DFT results

rev-vdW-DF2 gives the reaction Si(CH3)2* → SiCH3* + CH3* on Ru(0001) (remark: this method missed its lab check) an energy barrier for the surface reaction from the adsorbed initial state of 0.18 eV.